Computed values

transition-state theory on ωB97M-V//r2SCAN+rVV10 predicts that the reaction O-H* + AlMe2(OiPr) → O-AlMe(OiPr)* + CH4 (AlMe2(OiPr) = isopropoxodimethylaluminium) at a full inhibitor layer of bis(dimethylamino)dimethylsilane (bound by SiMe2(NMe2)2 + H* → SiC4H12N* + C2H7N; 2.1 per nm²), less one molecule per cell, on amorphous SiO2 with 4.1 OH per nm² (1.45 nm² cell, gas at 10 Pa) (remark: not checked against measurements; one patch of a glass that a learned potential made; the reference layer relaxed to a lower form; the slab has a lower form; with estimated vibrations) has a log10 of the rate constant of the reaction from the adsorbed state in s⁻¹ (250 °C) of -0.7.
r²SCAN gives the bound B–vacancy pair, with the vacancy on the Si site, in trinickel silicide [Pm-3m] (B coordinated by 12 Ni) a vibrational energy ħω of B in the fixed host (lowest of three modes) of 26 meV, a vibrational energy ħω of B in the fixed host (middle of three modes) of 28 meV and a vibrational energy ħω of B in the fixed host (highest of three modes) of 28 meV.
r²SCAN predicts that a Si dangling bond (backed by three Si) with added OH near the interface of HfO2 on Si(001) (0.6 Å into the Si from interface 1, the upper (001) face of Si against HfO2) (remark: one site in one model; shallow levels aren't counted; a lower structure may be missing) has a stable charge across the gap of Si of 0.00 e.
LDA gives tetragonal (P42/nmc) ZrO2 with Al on 3.12% of the cation sites and Ta on 3.12% of the cation sites (stress-free, one quasi-random Zr30AlTaO64 cell) (remark: not checked against measurements) a shortest edge of the pseudocubic cell of 5.019 Å, a middle edge of the pseudocubic cell of 5.025 Å and a longest edge of the pseudocubic cell of 5.107 Å.
r2SCAN on HSE06 geometries gives Al on Si's site next to Zn on Si's site in diamond cubic Si [Fd-3m] (charge 0, spin 1/2, about Cs symmetry, nucleus: Si with 4 Si at 2.36 to 2.37 Å, 3.82 Å from the atom with the most spin, mean of 2 alike) (remark: the cell is far too small for this state; the isotropic part lacks core polarization) an isotropic ²⁹Si hyperfine coupling a of -6.21 MHz and an axial ²⁹Si hyperfine coupling b (A∥ = a + 2b) of -2.51 MHz.
PBEsol (partly with r2SCAN force constants) + T-matrix and Boltzmann transport gives the B_i defect in c-diindium trioxide (charge +3, defect conc. 1E20 cm-3, w/o free-carrier scattering) (remark: the same calculation in r2SCAN missed its lab check on dopants that give free carriers; the defect's scattering is probably a little low) a lattice thermal conductivity at 300 K (with only the defect's force-constant change, as if it had no mass) of 9.23 W/(m K).
r2SCAN on r2SCAN+rVV10 geometries gives V_O at the 180° (010) DW in polar o-phase HfO2 (Pca2_1) (with the tetragonal pattern reversed and the polar layers in register, which is locally Pbca, charge 0, defect at (0.25, 0.25, 0.25) of the non-polar parent's cell, 4-fold O site, one defect per 53 Å² of wall, wall moving with oxygen staying in its cation tetrahedron) (remark: not checked against measurements) a barrier for the wall to step through the defect (easier direction) of 2.070 eV, a barrier for the wall to step through the defect (harder direction) of 2.070 eV, a highest overall climb for the wall to pass the defect (easier direction) of 2.074 eV, a highest overall climb for the wall to pass the defect (harder direction) of 2.080 eV and a barrier for the same area of wall without the defect of 2.063 eV.
LAK + Landauer transport predicts that the Σ59 (553)[1-10] symmetric tilt grain boundary in CsCl-type IrAl (remark: the same calculation in r2SCAN missed its lab check on pure metals' clean boundaries; may not be converged) has a specific resistance of 11.3 fΩ m², a mean electron reflection probability of 76.1 % and a Landauer conductance per area of 0.06728 ×10¹⁵ S/m².
r2SCAN+rVV10 on rescaled r2SCAN geometries predicts that the bound H–vacancy pair, with the vacancy on the Nb site, in niobium trialuminide [I4/mmm] (H coordinated by 4 Al, vacancy formation energy included, H referenced to H2 gas and removed Nb to elemental Nb) (remark: not checked against measurements) has a solution energy (without zero-point energy) of 3.09 eV and a solution energy (with zero-point energy from r2SCAN) of 3.08 eV.
transition-state theory on r2SCAN+rVV10 gives the reaction MoO2Cl* + H2 → (MoO2Cl·H2)* (with its H-H bond parted) on TiN(111), with a full layer of O in the places of the next N, and H on one O in three, carrying the product of O-H* + MoO2Cl2 → O-MoO2Cl* + HCl (0.93 nm² supercell, gas pressure 10 Pa) (remark: not checked against measurements; includes a surface proton's move; other bonds change too; with estimated vibrations) a log10 of the prefactor of the reaction from the adsorbed state in s⁻¹ (250 °C) of 11.3 and a log10 of the rate constant of the reaction from the adsorbed state in s⁻¹ (250 °C) of -7.0.
HSE06 gives the Cr_i defect in tetragonal barium metatitanate (remark: the perfect host is probably unstable at 0 K; this charge state isn't settled) a distance from the Cr atom to its nearest neighbour, O (charge +6) of 1.59 Å, a distance from the Cr atom to its nearest neighbour, O (charge +5) of 1.71 Å, a distance from the Cr atom to its nearest neighbour, O (charge +4) of 1.74 Å, a distance from the Cr atom to its nearest neighbour, O (charge +3) of 1.85 Å and a distance from the Cr atom to its nearest neighbour, O (charge +2) of 1.95 Å.
RPBE at r2SCAN's lattice gives the N_C–Cl_C pair in 4H-carborundum (4H polytype, charge 0, C1 symmetry, atom: the defect's N, with 3 Si as neighbours) (remark: the structure may be metastable in r2SCAN) a single-atom (Einstein) wavenumber (stiffest axis, with all other atoms held) of 780 cm-1.